Simulation summary

Compound & Case & Functional & Remark & Result \\
\hline
the reaction Al(CH3)3* + RuF5* → Al(CH3)3F* + RuF4* on Ru(0001) & - & harmonic transition-state theory on rev-vdW-DF2 & this method missed its lab check on barriers; a lower path, on which other bonds change too, may exist; the barrier may be far too high, as the top wasn't joined to the reactant; no saddle, as the path falls straight to the products; further bonds break past the saddle & log10 of the forward rate constant in site⁻¹ s⁻¹ at 200 °C and unit coverages 7.8; log10 of the forward rate constant in site⁻¹ s⁻¹ at 300 °C and unit coverages 8.7; log10 of the forward rate constant in site⁻¹ s⁻¹ at 400 °C and unit coverages 9.3 \\
Cl elimination from SiCl$_{2}$N(C(CH$_{3}$)(NCH(CH$_{3}$)$_{2}$))(CH(CH$_{3}$)$_{2}$)* on Ni/Si-terminated NiSi(010), lattice axes ordered b < a < c, yielding SiClN(C(CH$_{3}$)(NCH(CH$_{3}$)$_{2}$))(CH(CH$_{3}$)$_{2}$)* + Cl* & - & harmonic transition-state theory on optB88-vdW//rev-vdW-DF2 & the same calculation in rev-vdW-DF2 missed its lab check on barriers & log₁₀ of the forward rate constant k$_{f}$ (s⁻¹) at 200 °C 10.5; log₁₀ of the forward rate constant k$_{f}$ (s⁻¹) at 300 °C 10.9; log₁₀ of the forward rate constant k$_{f}$ (s⁻¹) at 400 °C 11.2; log10 of the reverse rate constant in s⁻¹ at 300 °C, per site at unit coverages 7.3 \\
bond scission in Si$_{3}$H$_{8}$* yielding SiH$_{3}$SiHSiH$_{3}$* + H* on Si-terminated HfSi(210) (axes chosen so that b < c < a) & - & harmonic transition-state theory on optB88-vdW//rev-vdW-DF2 & the same calculation in rev-vdW-DF2 missed its lab check on barriers; an adsorbate has partly split; the barrier may be too low, as DFT didn't follow the whole path & log₁₀ of the forward rate constant k$_{f}$ (s⁻¹) at 200 °C 7.5; log₁₀ of the forward rate constant k$_{f}$ (s⁻¹) at 300 °C 8.7; log₁₀ of the forward rate constant k$_{f}$ (s⁻¹) at 400 °C 9.5 \\
reaction Rh(cod)(Cp)* + H* → Rh(cod)* + CpH* on Rh(211) & cod: 1,5-cyclooctadiene & harmonic transition-state theory on RPBE//rev-vdW-DF2 & an adsorbate's ring lies on the surface, and has nearly left its metal; the saddle is only one stage's, and another may be higher; a lower path, on which other bonds change too, may exist; DFT didn't follow the whole path & log10 of the forward rate constant in site⁻¹ s⁻¹ at 200 °C and unit coverages 5.0; log10 of the forward rate constant in site⁻¹ s⁻¹ at 300 °C and unit coverages 6.5; log10 of the forward rate constant in site⁻¹ s⁻¹ at 400 °C and unit coverages 7.4 \\
the reaction Hf(CH3)(NH2)Cp2* → Hf(CH3)Cp2* + NH2* on Hf/N-terminated HfN(100) & - & harmonic transition-state theory on r²SCAN+rVV10//rev-vdW-DF2 & the same calculation in rev-vdW-DF2 missed its lab check on barriers & log₁₀ of the forward rate constant k$_{f}$ (s⁻¹) at 200 °C 4.6; log₁₀ of the forward rate constant k$_{f}$ (s⁻¹) at 300 °C 6.1; log₁₀ of the forward rate constant k$_{f}$ (s⁻¹) at 400 °C 7.2; log10 of the reverse rate constant in s⁻¹ at 300 °C, per site at unit coverages 9.9 \\
reaction AlH2(Me-amd)* → AlH(Me-amd)* + H* on Al/Cu-terminated θ-CuAl2(101) & Me-amd: N,N'-dimethylacetamidinate & harmonic transition-state theory on optB88-vdW//rev-vdW-DF2 & the same calculation in rev-vdW-DF2 missed its lab check on barriers; no saddle, as the path falls straight to the products & log₁₀ of the forward rate constant k$_{f}$ (s⁻¹) at 200 °C 11.8; log₁₀ of the forward rate constant k$_{f}$ (s⁻¹) at 300 °C 12.2; log₁₀ of the forward rate constant k$_{f}$ (s⁻¹) at 400 °C 12.4; log10 of the reverse rate constant in s⁻¹ at 300 °C, per site at unit coverages 9.7; log10 of the reactive sticking probability at 300 °C 0.0 \\
Ir(acac)(CO)$_{2}$* = Ir(acac)(CO)* + CO* on Zn-covered Ir(111), 15.5 Zn per nm² & 1.61 nm² cell, acac: acetylacetonate & harmonic transition-state theory on optB88-vdW//rev-vdW-DF2 & the same calculation in rev-vdW-DF2 missed its lab check on clean surfaces' barriers; may be too fast, as any rise to the separated fragments isn't counted & log₁₀ of the forward rate constant k$_{f}$ (s⁻¹) at 200 °C 1.1; log₁₀ of the forward rate constant k$_{f}$ (s⁻¹) at 300 °C 3.3; log₁₀ of the forward rate constant k$_{f}$ (s⁻¹) at 400 °C 4.8; log10 of the reactive sticking probability at 300 °C -5.4 \\
CH$_{3}$C(C)CH(a) → CH$_{3}$CC(a) + CH(a), RuAl(110), Al/Ru termination & - & harmonic transition-state theory on optB88-vdW//rev-vdW-DF2 & the same calculation in rev-vdW-DF2 missed its lab check on barriers & log₁₀ of the forward rate constant k$_{f}$ (s⁻¹) at 200 °C 5.5; log₁₀ of the forward rate constant k$_{f}$ (s⁻¹) at 300 °C 6.8; log₁₀ of the forward rate constant k$_{f}$ (s⁻¹) at 400 °C 7.8; log10 of the reverse rate constant in s⁻¹ at 300 °C, per site at unit coverages 3.1 \\